Si [No. 227], periodically ordered alloy containing 1 C_Si per 16 Si lattice sites, neutral Si15C supercell, space group F-43m, (111)[11-2] shear, all other stress components relaxed
functional: r²SCAN
d(Si–Si) (most elongated Si–Si bond, shear strain γ = 17.5%): 2.448 Å
d(Si–Si) (most elongated Si–Si bond, shear strain γ = 21%): 2.471 Å
d(Si–Si) (most elongated Si–Si bond, shear strain γ = 24.5%): 2.500 Å
d(Si–Si) (most elongated Si–Si bond, shear strain γ = 28%): 2.528 Å
d(Si–Si) (most elongated Si–Si bond, shear strain γ = 31.5%): 2.560 Å
d(Si–Si) (most elongated Si–Si bond, shear strain γ = 35%): 2.591 Å